First-principles data

We ran PBEsol on Br3FNa4 (Pm-3m) (remark: doubtful) and found that its hole conductivity effective mass (directional harmonic mean) is 1.461 m_e.
When AlIn3O8Sn (Cm) is calculated with HSE06 (remark: doubtful: it includes the strain energy of another functional's geometry), the ΔE_mix vs. C2/m In4SnO8 and C2/m Al4SnO8 is 6.395 meV per atom.
We ran MACE-MPA-0 (machine-learned potential) on SrYB2O6 (R-3) and found that its lowest zone-center optical phonon frequency (negative if imaginary) is 78.17 cm^-1.
When CaY3 (P-6m2) is calculated with PET-OMAD-S (machine-learned potential), the mean atomic volume is 32.9 Å^3/atom.
We ran HSE06+BSE on cubic AlCs2F6Na (+2% biaxial (001) strain at constant perpendicular cell length) and found that its binding energy of the first direct exciton is 1.383 eV and its refractive index at 589 nm including excitonic effects is 1.542.
We ran r2SCAN on GeLa3SSe (C2) and found that its mean atomic volume is 28.5 Å^3/atom.
When AgInMgTi (P4mm) is calculated with r2SCAN, the electron-phonon resistivity at 300 K is 24.6 μΩ·cm.
When CoPtSe4 (P2/m) is calculated with rVV10, the calculated band-gap energy is 0.00 eV.